Simulation summary

Task: estimate the r2SCAN+rVV10 result for K₇O₂Br₃ (No. 139).
Answer: electron density of states mass 0.41 m_e, effective density of conduction states at 300 K 6.7e+18 per cm³, distance to the next conduction band 0.80 eV, hole mass 1.9 m_e, hole density of states mass 5.3 m_e and effective density of valence states at 300 K 3.1e+20 per cm³

Task: estimate the r2SCAN+rVV10 shifted to the HSE06 gap result for RbTlMgCl₄ (No. 11).
Answer: onset of direct absorption at 1 per μm 4.88 eV, theoretical onset above band gap 0.03 eV, onset of direct absorption at 10 per μm 5.64 eV, direct absorption at 589 nm 0.00 per μm and efficiency of an ideal solar cell 0.5 μm thick by direct absorption 0.0 %

Task: estimate the r2SCAN+rVV10 shifted to the HSE06 gap result for C₄H₁₄N₁₂O₂ (No. 14).
Answer: onset of direct absorption at 1 per μm 3.92 eV, theoretical onset above band gap 0.10 eV, onset of direct absorption at 10 per μm 3.92 eV, direct absorption at 589 nm 0.00 per μm and efficiency of an ideal solar cell 0.5 μm thick by direct absorption 0.1 %

Task: estimate the r2SCAN result for PdAu₃ (No. 139).
Answer: interband ε2 (3 eV) 9.7 and interband ε2 (5 eV) 4.8

Q: What does r2SCAN+rVV10 shifted to the HSE06 gap give for NdErSe₃ (No. 63)?
A: The refractive index at long wavelengths is 2.74, the electronic permittivity is 7.51, the refractive index at 589 nm is 3.11, the birefringence at long wavelengths is 0.098, the birefringence at 589 nm is 0.255 and the onset of direct absorption at 1 per μm is 2.11 eV.

Q: What does r2SCAN+rVV10 give for C₁₀H₁₄ClMnN₅O₅ (No. 2)?
A: The electron density of states mass is 9.3 m_e, the effective density of conduction states at 300 K is 7.2e+20 per cm³, the distance to the next conduction band of its spin is 0.04 eV, the hole density of states mass is 15 m_e, the effective density of valence states at 300 K is 1.5e+21 per cm³ and the distance to the next valence band of its spin is 0.16 eV.

Q: What does r2SCAN give for Ca₈P₅Se (No. 82)?
A: The reflectance (450 nm) is 35 %, the reflectance (550 nm) is 24 %, the reflectance (633 nm) is 20 % and the reflectance (650 nm) is 20 %.

Task: estimate the r2SCAN result for ZrNi₁₂Al₃ (No. 123).
Answer: mean Bader charge (Zr) 1.56 e, mean Bader charge (Ni) -0.63 e and mean Bader charge (Al) 2.01 e

Q: What does r2SCAN+rVV10 give for La₈Ge₃Te₄S (No. 166)?
A: The interband ε2 (3 eV) is 7.9 and the interband ε2 (5 eV) is 8.7.

Task: estimate the r2SCAN+U result for AgMn₃O₈ (No. 12).
Answer: field gradient Vzz (Ag) 3.48 ×10²¹ V/m² and field gradient's asymmetry (Ag) 0.29

Task: estimate the r2SCAN result for Sr2Pt (Fm-3m).
Answer: bulk modulus 38 GPa

Q: What does r2SCAN give for Rb₂LiCuH₄ (No. 70)?
A: The mean Bader basin volume (Rb) is 30.0 Å³, the mean Bader basin volume (Li) is 3.5 Å³, the mean Bader basin volume (Cu) is 19.1 Å³ and the mean Bader basin volume (H) is 14.6 Å³.

Task: estimate the r2SCAN result for Ca2Pd4Ge3Bi (P-4m2).
Answer: states at the Fermi level 0.41 per eV per atom

Q: What does r2SCAN give for HfFe3B2 (P6/mmm)?
A: The resistivity times mean free path along worst axis is 13.2 ×10⁻¹⁶ Ω m² and the spin polarisation of current is 17 %.

Q: What does r2SCAN+U give for CaCoP₂O₇ (No. 2)?
A: The elastic constant (C45) is 5.1 GPa, the elastic constant (C46) is 10.0 GPa and the elastic constant (C56) is -4.4 GPa.

Task: estimate the r2SCAN result for Zr6SnBi (Amm2).
Answer: plasma frequency 2.88 eV, rms Fermi velocity 3.32 ×10⁵ m/s, resistivity times mean free path 20.7 ×10⁻¹⁶ Ω m², lowest plasma frequency 2.33 eV, highest plasma frequency 3.19 eV and resistivity times mean free path along best axis 18.1 ×10⁻¹⁶ Ω m²

Task: estimate the r2SCAN result for Sc₃RhO₆ (No. 148).
Answer: electron mass (in the ab plane) 3.4 m_e and electron mass (along c) 3.2 m_e

Q: What does r2SCAN give for ZrNi2Au (I-4m2)?
A: The energy of formation is -0.42 eV per atom.

Task: estimate the r2SCAN+rVV10 result for C₄H₅F₂NO₂ (No. 14).
Answer: mean electron mass 3.40 electron masses

Q: What does r2SCAN+rVV10 give for Cs₃NbCl₇ (No. 127)?
A: The net moment is 0.09 μB per atom.

Task: estimate the r2SCAN result for HfPt2Zn (Pmmn).
Answer: energy of formation -0.99 eV per atom

Q: What does r2SCAN give for CaY4Au5 (P4/mmm)?
A: The states at the Fermi level per eV per atom of its element (Ca 3d) is 0.40, the states at the Fermi level per eV per atom of its element (Y 4d) is 0.69 and the states at the Fermi level per eV per atom of its element (Au 5d) is 0.076.

Task: estimate the r2SCAN result for Zr₆CP₂ (No. 12).
Answer: absorption of a small sphere in water (400 to 700 nm) 14 μm²/μm³ and absorption of a small sphere in water (700 to 1350 nm) 5.5 μm²/μm³

Q: What does r2SCAN give for Sc2MgZr4 (Cmmm)?
A: The magnetisation is 0.053 T and the spin polarisation at Fermi level is -11 %.